Computed values

According to GFN1-xTB (tight binding), tetragonal InGaN2 (No. 122) (+1% biaxial strain parallel to (001), zero out-of-plane strain) has an elastic strain energy of 1.802 meV/atom and a half-trace of the in-plane stress tensor (compression negative) of 1.887 GPa. According to r²SCAN, monoclinic Pb2Cd2S3Te (No. 6) (uniaxially strained by +4.5% along [010], zero transverse strain) has an elastic strain energy of 9.956 meV/atom and a σ (uniaxial, tension positive) of 2.269 GPa.